Q: What does r2SCAN give for an O atom (bonded to 1 Ga and 2 Zn at 1.86 to 1.99 Å) in InGaZnO4 (amorphous, quench rate = 270 K/ps) (undefected host, quenched structure no. 3) (remark: such values missed their lab check; a learned potential made the glass)?
A: The C_Q (e²qQ/h) of ¹⁷O is 4.81 MHz and the η (EFG) is 0.61.

Q: What does rev-vdW-DF2 give for TiCl4 adsorbed on bare NiAl(110) (coverage 1.08 per nm², intact) (remark: the same calculation in r2SCAN+rVV10 missed its lab check)?
A: The adsorption energy, negative when adsorption is favourable is -1.60 eV.